First-principles data

According to r²SCAN with spin–orbit coupling, F$_{6}$H$_{3}$OV (P$\bar{1}$, #2) has a valence spin splitting of 0.00 meV, a valence spin splitting coefficient α of 0.00 eV Å, a conduction spin splitting of 0.00 meV and a conduction spin splitting coefficient α of 0.00 eV Å.

At the r²SCAN with spin–orbit coupling level, CaMgGe2S6 (C2/c) shows a valence spin splitting of 0.00 meV, a valence spin splitting coefficient α of 0.00 eV Å, a conduction spin splitting of 0.00 meV and a conduction spin splitting coefficient α of 0.00 eV Å.

According to r²SCAN with spin–orbit coupling, Cs$_{2}$LiO$_{4}$P (Cmc2$_{1}$, #36) has a valence spin splitting of 2 meV and a conduction spin splitting of 0.00 meV.

According to r²SCAN with spin–orbit coupling, KAg2PSe4 (I-42m, no. 121) has a valence spin splitting of 0.00 meV, a valence spin splitting coefficient α of 0.10 eV Å, a conduction spin splitting of 0.00 meV and a conduction spin splitting coefficient α of 0.07 eV Å.

According to r²SCAN with spin–orbit coupling, Hg3Se2Br2 (C2/m) has a valence spin splitting of 0.00 meV, a valence spin splitting coefficient α of 0.00 eV Å, a conduction spin splitting of 0.00 meV and a conduction spin splitting coefficient α of 0.00 eV Å.

According to r²SCAN with spin–orbit coupling, Br$_{6}$CaLi$_{2}$Rb$_{2}$ (C2/m, #12) has a valence spin splitting of 0.00 meV, a valence spin splitting coefficient α of 0.00 eV Å, a conduction spin splitting of 0.00 meV and a conduction spin splitting coefficient α of 0.00 eV Å.

According to r²SCAN with spin–orbit coupling, CrNaO$_{4}$Tl (P2$_{1}$/m, #11) has a valence spin splitting of 0.00 meV, a valence spin splitting coefficient α of 0.00 eV Å, a conduction spin splitting of 0.00 meV and a conduction spin splitting coefficient α of 0.00 eV Å.

At the r²SCAN with spin–orbit coupling level, AcCdIO$_{6}$ (P312, #149) shows a valence spin splitting of 54 meV and a conduction spin splitting of 0.00 meV.

At the r²SCAN with spin–orbit coupling level, SSe$_{2}$ (C2, #5) shows a valence spin splitting of 39 meV, a valence spin splitting coefficient α of 0.25 eV Å and a conduction spin splitting of 6 meV.

According to r²SCAN with spin–orbit coupling, cubic yttrium oxide fluoride (F$\bar{4}$3m, #216) has a valence spin splitting of 29 meV and a conduction spin splitting of 0.00 meV.

At the r²SCAN with spin–orbit coupling level, AgF$_{11}$Pd$_{2}$ (Ibam, #72) shows a valence spin splitting of 0.00 meV, a valence spin splitting coefficient α of 0.00 eV Å, a conduction spin splitting of 0.00 meV and a conduction spin splitting coefficient α of 0.00 eV Å.

At the r²SCAN with spin–orbit coupling level, F$_{15}$YZr$_{3}$ (P$\bar{1}$, #2) shows a valence spin splitting of 0.00 meV, a valence spin splitting coefficient α of 0.00 eV Å, a conduction spin splitting of 0.00 meV and a conduction spin splitting coefficient α of 0.00 eV Å.